Simulation summary

Cl substituting for Al at the Σ11 (113)[1-10] symmetric tilt grain boundary in L12 Al3Sc, solute coverage of 0.9 nm⁻² | GGA-PBEsol (remark: not checked against measurements) | segregation energy relative to the equivalent site in bulk Al₃Sc (negative if bound), most stable site -1.31 eV